Computed values

| compound | system | method | remark | result |
|---|---|---|---|---|
| amorphous HfO2 with 6.7 OH per nm² | reaction O-H* + HfCp2Me2 → O-Hf(C5H5)Me2* + CpH (HfCp2Me2 = bis(cyclopentadienyl)dimethylhafnium) at a full inhibitor layer of acetylacetone (enol) (bound by Hacac + OH* → C5H7O2* + H2O; 3.3 per nm²), less one molecule per cell,, 1.19 nm² cell | HSE06-D3(BJ)//r²SCAN+rVV10 | not checked against measurements; from a constrained structure, not a true saddle; one patch of a glass that a learned potential made | transition-state energy (relative to the separated reactants) 3.52 eV; activation barrier (from the adsorbed state) 4.21 eV; shift of the transition-state energy by the inhibitor (inhibited less uninhibited surface, each at its best site) 3.66 eV |
| a-Al$_2$O$_3$ slab with 7.2 surface OH per nm² | reaction O-H* + MoO2Cl2 → O-MoO2Cl* + HCl at a full inhibitor layer of ethanethiol (bound by EtSH + OH* → C2H5S* + H2O; 4.5 per nm²), less one molecule per cell,, 1.11 nm² cell | optB88-vdW//r²SCAN+rVV10 | not checked against measurements; one patch of a glass that a learned potential made; the slab has a lower form | transition-state energy (relative to the separated reactants) -0.57 eV; activation barrier (from the adsorbed state) 0.57 eV; reaction energy (from the separated reactants to the adsorbed products) -0.85 eV; reaction energy (from the separated reactants to the separated products) -0.60 eV |
| a-Ta$_2$O$_5$ slab with 4.7 surface OH per nm² | reaction O-H* + HfCl4 → O-HfCl3* + HCl at a full inhibitor layer of butanethiol (bound by BuSH + OH* → C4H9S* + H2O; 3.1 per nm²), less one molecule per cell,, 1.27 nm² cell | r²SCAN+rVV10 | not checked against measurements; an unconfirmed saddle; one patch of a glass that a learned potential made; the slab has a lower form | transition-state energy (relative to the separated reactants) -1.03 eV; activation barrier (from the adsorbed state) 0.79 eV; shift of the transition-state energy by the inhibitor (inhibited less uninhibited surface, each at its best site) 0.35 eV |
| a-SiO$_2$ slab with 4.1 surface OH per nm² | reaction O-H* + RuO4 → O-RuO3(OH)* at a full inhibitor layer of 1,3-dimethylimidazol-2-ylidene (bound by IMe + H* → C5H9N2*; 0.7 per nm²), 1.45 nm² cell | HSE06-D3(BJ)//r²SCAN+rVV10 | not checked against measurements; one patch of a glass that a learned potential made; the slab has a lower form | transition-state energy (relative to the separated reactants) 0.88 eV; activation barrier (from the adsorbed state) 1.50 eV; shift of the transition-state energy by the inhibitor (inhibited less uninhibited surface, each at its best site) 0.08 eV |
| amorphous Si$_3$N$_4$ film surface with NH$_2$ and NH site densities of 4.3 and 4.3 nm⁻², respectively | reaction N-H* + MoCl5 → N-MoCl4* + HCl at a full inhibitor layer of butanoic acid (bound by nPrCOOH + NH2* → C4H7O2* + NH3; 4.3 per nm²), 1.16 nm² cell | HSE06-D3(BJ)//r²SCAN+rVV10 | not checked against measurements; from a constrained structure, not a true saddle; its edge-sharing tetrahedra may be unusually reactive; one patch of a glass that a learned potential made; the slab has a lower form | transition-state energy (relative to the separated reactants) 1.05 eV; shift of the transition-state energy by the inhibitor (inhibited less uninhibited surface, each at its best site) 2.32 eV |
| bare (0001) face of ruthenium | reaction [C4H9S]* + Ru(EtCp)(NC4H4) → EtCp* + [C4H9S]Ru(NC4H4) (Ru(EtCp)(NC4H4) = (ethylcyclopentadienyl)(pyrrolyl)ruthenium) at a full inhibitor layer of butanethiol (bound by BuSH → C4H9S* + ½ H2; 5.7 per nm²), 1.57 nm² cell | rev-vdW-DF2//r²SCAN+rVV10 | not checked against measurements; a structure isn't fully relaxed; an inhibitor lifts off the surface, over an unknown barrier; from a constrained structure, not a true saddle; its electronic state is in doubt | transition-state energy (relative to the separated reactants) 5.74 eV; activation barrier (from the adsorbed state) 6.19 eV |
| bare W(110) | reaction Mo(CO)6 → Mo(CO)5* + CO* at a full inhibitor layer of butanal (bound by butanal → C4H7O* + ½ H2; 4.0 per nm²), 1.48 nm² cell | rev-vdW-DF2//r²SCAN+rVV10 | not checked against measurements; from a constrained structure, not a true saddle; the inhibitors move aside, over an unknown barrier | transition-state energy (relative to the separated reactants) 1.12 eV; activation barrier (from the adsorbed state) 1.38 eV; shift of the transition-state energy by the inhibitor (inhibited less uninhibited surface, each at its best site) 5.96 eV |
| porous organosilicate glass (SiCOH) with a CH3:Si ratio of 2:3 (Si$_{27}$C$_{18}$O$_{45}$H$_{54}$ model) | reaction Si-CH3 + HCl → Si-Cl + CH4 of one molecule with one Si-CH3 bond, at one 1.84 Å bond picked for a low product, with the attacked Si bonded to 3 O and 1 C, and the leaving C to 3 H and 1 Si at angles of 110°, 111° and 111° to the bond | r²SCAN+rVV10 | barely checked against measurements; the glass is a bond-switching model; probably about 0.2 eV too low, to judge by coupled cluster on molecules | transition-state energy (relative to the free gas and the empty glass) 1.61 eV; activation barrier (from the molecule's lowest state beside the bond) 2.02 eV |
| amorphous SiO$_2$ network averaging 1/6 OH group per Si atom (model stoichiometry Si$_{36}$O$_{75}$H$_6$) | reaction Si-OH + HF → Si-F + H2O of one molecule with one Si-OH bond, at one 1.61 Å bond picked as typical, with the attacked Si bonded to 4 O, and the leaving O to 1 H and 1 Si at an angle of 119° to the bond | r²SCAN on r²SCAN+rVV10 geometries | barely checked against measurements; the glass is a bond-switching model; probably about 0.2 eV too low, to judge by coupled cluster on molecules; a higher saddle may lie on the way | transition-state energy (relative to the free gas and the empty glass) 0.77 eV; activation barrier (from the molecule's lowest state beside the bond) 1.08 eV |
| bare (110) face of molybdenum | reaction MoO2(acac)2 → C10H13MoO6* + H* (by C-H scission; MoO2(acac)2 = bis(acetylacetonato)dioxomolybdenum) at a full inhibitor layer of butanethiol (bound by BuSH → C4H9S* + ½ H2; 5.9 per nm²), less one molecule per cell,, 1.54 nm² cell | optB88-vdW//r²SCAN+rVV10 | not checked against measurements; an unconfirmed saddle | transition-state energy (relative to the separated reactants) 0.63 eV; activation barrier (from the adsorbed state) 1.62 eV; shift of the transition-state energy by the inhibitor (inhibited less uninhibited surface, each at its best site) 6.36 eV |
| hydroxylated anatase TiO$_2$(001) with 4.7×10¹⁴ cm⁻² terminal OH groups | reaction O-H* + MoO2Cl2 → O-MoO2Cl* + HCl (first ligand exchange), 1.28 nm² cell | ωB97M-V//r²SCAN+rVV10 | r2SCAN+rVV10 missed its lab check on barriers | transition-state energy (relative to the separated reactants) -0.33 eV; reverse barrier (from the adsorbed products) 0.24 eV |
| hydroxylated m-ZrO$_2$($\bar{1}$11), bridging OH coverage 4.5 nm⁻² | reaction [C2H3O2]* + Ru(tmm)(CO)3 → [C2H3O2]Ru(tmm)(CO)2* + CO (Ru(tmm)(CO)3 = tricarbonyl(trimethylenemethane)ruthenium) at a full inhibitor layer of acetic acid (bound by AcOH + OH* → C2H3O2* + H2O; 4.5 per nm²), less one molecule per cell,, 1.33 nm² cell | optB88-vdW//r²SCAN+rVV10 | not checked against measurements; an unconfirmed saddle | transition-state energy (relative to the separated reactants) 0.93 eV; activation barrier (from the adsorbed state) 1.97 eV |
| hydroxylated wurtzite ZnO(0001), with 5.6 bridging OH per nm² | reaction O-H* + RuO4 → O-RuO3(OH)*, 1.08 nm² cell | rev-vdW-DF2//r²SCAN+rVV10 | r2SCAN+rVV10 missed its lab check on barriers; a higher saddle may lie on the way; the path was followed in a higher electronic state; the polar slab has an unscreened field | transition-state energy (relative to the separated reactants) -0.55 eV |
| bare (111) face of copper | reaction Hf(OiPr)4 → C12H27HfO4* + H* (by C-H scission; Hf(OiPr)4 = tetraisopropoxohafnium) at a full inhibitor layer of butanethiol (bound by BuSH → C4H9S* + ½ H2; 6.1 per nm²), 1.48 nm² cell | r²SCAN+rVV10 | not checked against measurements; a surface atom is drawn up, over an unknown barrier; from a constrained structure, not a true saddle | transition-state energy (relative to the separated reactants) 3.03 eV; activation barrier (from the adsorbed state) 3.71 eV; shift of the transition-state energy by the inhibitor (inhibited less uninhibited surface, each at its best site) 4.05 eV |
| clean TiN(100) surface | reaction [C2H6N]* + Mo(C6H6)2 → [C2H6N]Mo(C6H6)* + C6H6 at a full inhibitor layer of bis(dimethylamino)dimethylsilane (bound by SiMe2(NMe2)2 → SiC4H12N* + C2H6N*; 1.1 per nm²), less one molecule per cell,, 1.78 nm² cell | optB88-vdW//r²SCAN+rVV10 | not checked against measurements; a structure isn't fully relaxed; from a constrained structure, not a true saddle; its electronic state is in doubt | transition-state energy (relative to the separated reactants) 1.35 eV |
| amorphous SiCN:H dielectric whose H atomic fraction is 39% (represented by Si$_{36}$N$_{22}$C$_{28}$H$_{54}$) | reaction Si-H + HBr → Si-Br + H2 of one molecule with one Si-H bond, mean over 3 typical bonds | PBE0-D3(BJ) on r²SCAN+rVV10 geometries | barely checked against measurements; the glass is a bond-switching model; probably about 0.2 eV too low, to judge by coupled cluster on molecules | transition-state energy (relative to the free gas and the empty glass) 0.88 eV; activation barrier (from the molecule's lowest state beside the bond) 1.39 eV |
| amorphous hydrogenated silicon carbide (a-SiC:H) containing 42 at.% hydrogen (Si$_{40}$C$_{44}$H$_{60}$ model) | reaction Si-C + H2 → Si-H + H-C of one molecule with one Si-C bond, at one 1.94 Å bond picked for a low transition state, with the attacked Si bonded to 3 C and 1 Si, and the leaving C to 1 H and 3 Si at angles of 105°, 111° and 112° to the bond | r²SCAN on r²SCAN+rVV10 geometries | barely checked against measurements; the glass is a bond-switching model; other bonds change too; probably about 0.2 eV too low, to judge by coupled cluster on molecules | transition-state energy (relative to the free gas and the empty glass) 2.09 eV; activation barrier (from the molecule's lowest state beside the bond) 1.26 eV |
| Cu$_2$O(100) with 5.6 bridging OH/nm² (model of native copper oxide) | reaction Ru(PhEt)(Et-chd) → Ru(PhEt)* + Et-chd (Ru(PhEt)(Et-chd) = (1-ethyl-1,4-cyclohexadiene)(ethylbenzene)ruthenium), 1.43 nm² cell | rev-vdW-DF2//r²SCAN+rVV10 | r2SCAN+rVV10 missed its lab check on barriers; a higher saddle may lie on the way; a lower path may exist | transition-state energy (relative to the separated reactants) 1.63 eV |